beta-Y2Si2O7 (C2/m), (110) surface, 10.8 Å film
functional: HSE06@PBE
theoretical band gap: 5.85 eV

SnHfSiGeO₈ (#119)
functional: r²SCAN
lattice constant a: 6.556 Å
lattice constant c: 6.182 Å

NbTaY₂O₈ (#71)
functional: r²SCAN
remark: doubtful: it includes the strain energy of another functional's geometry
energy of mixing from YTaO4 and YNbO4 in the Cmmm structure: -0.629 meV/atom

AlSb (#63), (100) surface, 8.2 Å film
functional: PBEsol
work function: 4.59 eV
measured: AlSb (zincblende, F-43m): work function 4.86 eV

Ti₂ZrHfO₈ (#82), neutral vacant Ti site (Va_Ti) (site 2 of 2), 24-atom cell, from the pure elements
functional: PBEsol
remark: doubtful: it includes the strain energy of another functional's geometry
formation energy: 15.25 eV

Cd₂Ni₃Co₃N₂ (#47)
functional: PBEsol
lattice constant a: 3.731 Å
lattice constant b: 3.790 Å
lattice constant c: 7.700 Å

Li5TiP3 (P-1), neutral Ti vacancy, 36-atom cell, from the pure elements
functional: PBEsol
formation energy: 5.94 eV

C40 NbGe₂, (0001) surface, 9.1 Å film
functional: r²SCAN
remark: doubtful: it includes the strain energy of another functional's geometry
surface energy: 1.92 J/m2

ordered Sn₀.₇₅Si₀.₂₅ (#115)
functional: LDA
volume: 29.2 Å³/atom

Al₂NiRu (#123), (110) surface, 10.5 Å film
functional: WC
work function: 4.87 eV

Ag₃CuI₄ (#215)
functional: r²SCAN
remark: doubtful: it includes the strain energy of another functional's geometry
formation energy: -0.37 eV/atom

AgTaS3 (Cmcm), (110) surface, 13.0 Å film
functional: PBEsol
theoretical band gap: 0.00 eV